Computed values

In2Ga9Sn (P4/mmm) by r²SCAN => Bader partial charge averaged over In sites 0.19 e, Bader partial charge averaged over Ga sites -0.05 e, Bader partial charge averaged over Sn sites 0.03 e
Li₃PaBr₈ (R3̄m, #166) by HSE => calculated smallest direct band-gap energy Eg,dir 2.61 eV, calculated energy gap including spin-orbit interaction 2.36 eV, calculated Eg^dir (with SOC) 2.37 eV
Ca₂Pd₃Sn (R3̄m, #166) by r²SCAN => unscreened plasma frequency 4.02 eV, √⟨v_F²⟩ 7.08 ×10⁵ m/s, ρ0λ product 22.9 ×10⁻¹⁶ Ω m², lowest plasma frequency ωp 3.40 eV, maximum plasma energy ħω_p 5.04 eV, best-axis ρλ 15.8 ×10⁻¹⁶ Ω m²
Sr₆Bi₃O₂ (I4/mmm, #139) by r2SCAN+rVV10 => N(EF) 0.47 per eV per atom
La3Zn3Ge (Imm2) by r²SCAN => number of 5d electrons per lanthanum atom in filled states 2.4, occupied La 5d band centre relative to EF -1.48 eV, number of 4f electrons per lanthanum atom in filled states 0.1, occupied La 4f band centre relative to EF -1.15 eV, number of 3d electrons per zinc atom in filled states 9.9, occupied Zn 3d band centre relative to EF -7.27 eV
Fe5Pt4 (I4/mmm) by r²SCAN => number of 3d electrons per iron atom in filled states 6.6, occupied Fe 3d band centre relative to EF -3.24 eV, number of 5d electrons per platinum atom in filled states 9.0, occupied Pt 5d band centre relative to EF -3.76 eV
mu-Nb6Fe7 (R-3m) by r²SCAN => N(EF) 0.80 per eV per atom
Pa₂O₄Se (R3̄m, #166) by r²SCAN => Bader partial charge averaged over Pa sites 2.89 e, Bader partial charge averaged over O sites -1.19 e, Bader partial charge averaged over Se sites -0.99 e